When SrFeTeO6 (C2) is calculated with r2SCAN with spin–orbit coupling, the magnetocrystalline anisotropy energy per unit volume is 1.26 MJ/m³, the magnetocrystalline anisotropy energy is 0.97 meV per magnetic atom, the anisotropy field is 8.4 T, the κ (magnetic hardness) is 3.33 and the BH_max limit is 28 kJ/m³. We ran r2SCAN with spin–orbit coupling on NiPt2Ag (R3m) and found that its magnetocrystalline anisotropy energy per unit volume is 1.95 MJ/m³, its magnetocrystalline anisotropy energy is 0.72 meV per magnetic atom, its anisotropy field is 18 T, its κ (magnetic hardness) is 5.83 and its BH_max limit is 14 kJ/m³. When Cr3N2 (No. 167) is calculated with r2SCAN with spin–orbit coupling, the magnetocrystalline anisotropy energy per unit volume is 0.15 MJ/m³, the magnetocrystalline anisotropy energy is 0.015 meV per magnetic atom, the anisotropy field is 0.72 T, the κ (magnetic hardness) is 0.84 and the BH_max limit is 51 kJ/m³. When VCl3 (P-1) is calculated with r2SCAN with spin–orbit coupling, the magnetocrystalline anisotropy energy per unit volume is 0.016 MJ/m³. When Ni3PdN (No. 65) is calculated with r2SCAN with spin–orbit coupling, the magnetocrystalline anisotropy energy per unit volume is 0.66 MJ/m³, the magnetocrystalline anisotropy energy is 0.074 meV per magnetic atom, the anisotropy field is 8.2 T, the κ (magnetic hardness) is 4.51 and the BH_max limit is 8 kJ/m³. We ran r2SCAN with spin–orbit coupling on WFe2Pt3 (No. 123) and found that its magnetocrystalline anisotropy energy per unit volume is -0.48 MJ/m³ and its magnetocrystalline anisotropy energy is -0.13 meV per magnetic atom. We ran r2SCAN with spin–orbit coupling on CrNi2Cu (No. 123) and found that its magnetocrystalline anisotropy energy per unit volume is 0.49 MJ/m³ and its magnetocrystalline anisotropy energy is 0.14 meV per magnetic atom. When V2Co2Ir2ZnAl (P-4m2) is calculated with r2SCAN with spin–orbit coupling, the magnetocrystalline anisotropy energy per unit volume is 3.37 MJ/m³ and the magnetocrystalline anisotropy energy is 1.1 meV per magnetic atom. We ran r2SCAN with spin–orbit coupling on FeCo (Amm2) and found that its magnetocrystalline anisotropy energy per unit volume is 0.069 MJ/m³, its magnetocrystalline anisotropy energy is 0.0049 meV per magnetic atom, its anisotropy field is 0.072 T and its BH_max limit is 134 kJ/m³. In experiments on Fe0.5Co0.5 (alloy), the magnetic anisotropy constant is -0.0068 MJ/m³ (293 K, K1; composition in %). We ran r2SCAN with spin–orbit coupling on ScCrP (P-62m) and found that its magnetocrystalline anisotropy energy per unit volume is 0.028 MJ/m³ and its magnetocrystalline anisotropy energy is 0.0078 meV per magnetic atom. When HfZrFe (C2/m) is calculated with r2SCAN with spin–orbit coupling, the magnetocrystalline anisotropy energy per unit volume is 0.093 MJ/m³ and the magnetocrystalline anisotropy energy is 0.033 meV per magnetic atom. We ran r2SCAN with spin–orbit coupling on TaCoAu2 (No. 99) and found that its magnetocrystalline anisotropy energy per unit volume is 0.27 MJ/m³ and its magnetocrystalline anisotropy energy is 0.11 meV per magnetic atom. When Mn2RhPt (I4/mmm) is calculated with r2SCAN with spin–orbit coupling, the magnetocrystalline anisotropy energy per unit volume is -2.40 MJ/m³ and the magnetocrystalline anisotropy energy is -0.42 meV per magnetic atom. We ran r2SCAN with spin–orbit coupling on V3Te4 (No. 12) and found that its magnetocrystalline anisotropy energy per unit volume is 1.01 MJ/m³, its magnetocrystalline anisotropy energy is 0.36 meV per magnetic atom, its anisotropy field is 5.3 T, its κ (magnetic hardness) is 2.37 and its BH_max limit is 45 kJ/m³. When V3Al (No. 123) is calculated with r2SCAN with spin–orbit coupling, the magnetocrystalline anisotropy energy per unit volume is -0.0055 MJ/m³ and the magnetocrystalline anisotropy energy is -0.0010 meV per magnetic atom. We ran r2SCAN with spin–orbit coupling on La3Co2Ni7 (No. 166) and found that its magnetocrystalline anisotropy energy per unit volume is 1.11 MJ/m³ and its magnetocrystalline anisotropy energy is 0.63 meV per magnetic atom. We ran r2SCAN with spin–orbit coupling on GdOF (No. 166) and found that its magnetocrystalline anisotropy energy per unit volume is -1.71 MJ/m³ and its magnetocrystalline anisotropy energy is -0.44 meV per magnetic atom. When TiFe2Pt8 (C2/m) is calculated with r2SCAN with spin–orbit coupling, the magnetocrystalline anisotropy energy per unit volume is 1.30 MJ/m³, the magnetocrystalline anisotropy energy is 0.66 meV per magnetic atom, the anisotropy field is 5.8 T, the κ (magnetic hardness) is 2.28 and the BH_max limit is 62 kJ/m³. When MnCoGe (No. 156) is calculated with r2SCAN with spin–orbit coupling, the magnetocrystalline anisotropy energy per unit volume is 0.19 MJ/m³ and the magnetocrystalline anisotropy energy is 0.023 meV per magnetic atom. When LiPaVS4 (No. 74) is calculated with r2SCAN with spin–orbit coupling, the magnetocrystalline anisotropy energy per unit volume is 0.13 MJ/m³ and the magnetocrystalline anisotropy energy is 0.12 meV per magnetic atom. We ran r2SCAN with spin–orbit coupling on Ca3Co2Cu2P4 (P-3m1) and found that its magnetocrystalline anisotropy energy per unit volume is 0.025 MJ/m³ and its magnetocrystalline anisotropy energy is 0.015 meV per magnetic atom. We ran r2SCAN with spin–orbit coupling on Y3Co2In (No. 123) and found that its magnetocrystalline anisotropy energy per unit volume is -0.16 MJ/m³ and its magnetocrystalline anisotropy energy is -0.065 meV per magnetic atom. We ran r2SCAN with spin–orbit coupling on K2NiCrSe4 (No. 70) and found that its magnetocrystalline anisotropy energy per unit volume is 0.015 MJ/m³ and its magnetocrystalline anisotropy energy is 0.0099 meV per magnetic atom. We ran r2SCAN with spin–orbit coupling on YFe4P2 (P42/mnm) and found that its magnetocrystalline anisotropy energy per unit volume is -0.066 MJ/m³ and its magnetocrystalline anisotropy energy is -0.010 meV per magnetic atom. We ran r2SCAN with spin–orbit coupling on Mn5Rh (No. 38) and found that its magnetocrystalline anisotropy energy per unit volume is 0.17 MJ/m³ and its magnetocrystalline anisotropy energy is 0.018 meV per magnetic atom. When ZrFe2GeC (No. 63) is calculated with r2SCAN with spin–orbit coupling, the magnetocrystalline anisotropy energy per unit volume is 0.36 MJ/m³ and the magnetocrystalline anisotropy energy is 0.074 meV per magnetic atom. When Ti3VIn2 (P-3m1) is calculated with r2SCAN with spin–orbit coupling, the magnetocrystalline anisotropy energy per unit volume is -0.13 MJ/m³ and the magnetocrystalline anisotropy energy is -0.087 meV per magnetic atom. When MnIr3 (No. 59) is calculated with r2SCAN with spin–orbit coupling, the magnetocrystalline anisotropy energy per unit volume is 14.1 MJ/m³ and the magnetocrystalline anisotropy energy is 4.9 meV per magnetic atom. We ran r2SCAN with spin–orbit coupling on C26H20MnN10O4S2 (P-1) and found that its magnetocrystalline anisotropy energy per unit volume is 0.0017 MJ/m³ and its magnetocrystalline anisotropy energy is 0.0072 meV per magnetic atom. We ran r2SCAN with spin–orbit coupling on MnNiIr2 (No. 123) and found that its magnetocrystalline anisotropy energy per unit volume is -18.9 MJ/m³ and its magnetocrystalline anisotropy energy is -6.1 meV per magnetic atom. When Cr2Pd9Cu (No. 123) is calculated with r2SCAN with spin–orbit coupling, the magnetocrystalline anisotropy energy per unit volume is -0.55 MJ/m³ and the magnetocrystalline anisotropy energy is -0.30 meV per magnetic atom. When Ni2Ru (No. 12) is calculated with r2SCAN with spin–orbit coupling, the magnetocrystalline anisotropy energy per unit volume is 0.14 MJ/m³, the magnetocrystalline anisotropy energy is 0.016 meV per magnetic atom, the anisotropy field is 0.81 T and the κ (magnetic hardness) is 0.95.